Simulation summary

ferrocene (C10H10Fe) (P21/c, no. 14), pressurized to 2 GPa | r2SCAN+D3(BJ) | frequency of the lowest Γ-point optical mode (negative values denote imaginary frequencies) 58.79 cm^-1
La2GaTe (Cmcm, no. 63) | N12 | near-Fermi-level density of states (DOS, window half-width ≈ 0.2 eV) 0.888 states/eV per atom
TaMo3Ir2Co2 (Fmm2, no. 42) | HSE | calculated E_g 0.00 eV
CdCrRh2 (P4/mmm, no. 123) | PET-OMat-S (machine-learned potential) | ΔH_f -0.09 eV/atom
CrBiTe2 (R-3m) | SevenNet-l3i5 (machine-learned potential) | elastic stiffness coefficient c44 1.02 GPa | highest Gamma-point phonon wavenumber of the calculated cell 224.0 cm^-1 | VRH Poisson's ratio 0.433
ordered Cs0.5K0.5CaSb (P4mm, no. 99) | LDA+SOC | B_0 22 GPa
PdTe (P63mc, no. 186) | LDA | ΔH_f -0.11 eV/atom [experimental value: PdTe (kotulskite, P63/mmc): formation enthalpy = -37.7 kJ/mol (298.15 K)]
Pt5NiSnSi2 (I-4m2, no. 119), at the lattice parameters of Pt5NiGeSi2 | r²SCAN | mean nearest-neighbour (NN) spacing 2.413 Å | ⟨d⟩ from the Sn site to its 8 NNs 2.662 Å
AgTlCoCl4 (I-4, no. 82), moments aligned in the same direction | HSE | total magnetic moment per atom 0.43 μB/atom
FePt5 (P4/mmm, no. 123) | LDA | total magnetic moment per atom 0.52 μB/atom
Be2Si2P3Bi (C2, no. 5) | HSE | electron effective mass 0.23 m0
Co7In (Fm-3m, no. 225) | GGA-PBEsol | near-Fermi-level density of states (DOS, window half-width ≈ 0.2 eV) 1.554 states/eV per atom | spin polarization near E_F -75.10 % | largest single-site spin moment (m_max) 1.638 μB
Rb6Fe2O5 (Cm, no. 8) | HSE | calculated smallest direct gap 2.750 eV | largest single-site spin moment (m_max) 3.559 μB
CrOCl, freestanding sheet, +1% in-plane uniaxial strain perpendicular to the shortest lattice vector | LAK | E_vac − E_VBM 6.82 eV
In2Ga4AlAs7 (R3m) | PET-OMAD-S (machine-learned potential) (remark: without LO-TO splitting) | highest-frequency Γ mode without LO–TO splitting 357 cm^-1
ordered In0.5Al0.5P0.75Sb0.25 (R3m, no. 160) | PET-OMat-S (machine-learned potential) | ΔH_f -0.27 eV/atom
PdAuSb2 (P-3m1), at 2 GPa | MACE-MPA-0 (machine-learned potential) | mean atomic volume 22.3 Å^3/atom
ScInS3 (Cmc21, no. 36) | PET-OMAD-S+D3(BJ) (machine-learned potential) | mean atomic volume 21.7 Å^3/atom
CoNi3Ge2 (P4mm, no. 99) | LDA | near-Fermi-level density of states (DOS, window half-width ≈ 0.2 eV) 0.679 states/eV per atom
CoCu3 (Cmcm, no. 63), 90° spin spiral | GGA-PBEsol | mean nearest-neighbour (NN) spacing 2.438 Å
ReCo3 (P63/mmc, no. 194) | optB88-vdW | spin polarization near E_F -2.22 % | largest single-site spin moment (m_max) 0.138 μB
Na2SnBr4 (Cmmm) | LDA | mean atomic volume 28.0 Å^3/atom
Sc3GaO (Pm-3m, no. 221) | r²SCAN | cell length a 4.336 Å | calculated density 4.492 g/cc | mean nearest-neighbour (NN) spacing 2.348 Å | shortest Ga–X distance (X any atom) 3.066 Å
B3AlP3As (Pmm2, no. 25) | vdW-DF-cx (remark: doubtful: it includes the strain energy of another functional's geometry) | ΔH_f -0.23 eV/atom